{"formula": "manganese dioxide", "sg": "P42/m, #84", "case": "T = 600 K", "xc": "r2SCAN+U", "median heat-carrier MFP [nm]": 34, "median heat-carrier speed [km/s]": 4.0, "median heat-carrier lifetime [ps]": 7.6}
{"formula": "AuLaSSe2Sr", "sg": "Cmcm, #63", "xc": "r2SCAN+rVV10", "strontium phonon band centre [cm^-1]": 96, "lanthanum phonon band centre [cm^-1]": 112, "gold phonon band centre [cm^-1]": 51, "selenium phonon band centre [cm^-1]": 130, "sulfur phonon band centre [cm^-1]": 216}